Computed values

- Tl3U (space group #221): r²SCAN shear modulus 27.5 GPa, Young's modulus 71.2 GPa, Poisson ratio 0.29, density 13.1 g/cm³, hydrostatic bulk modulus 57.4 GPa, universal anisotropy index 0.19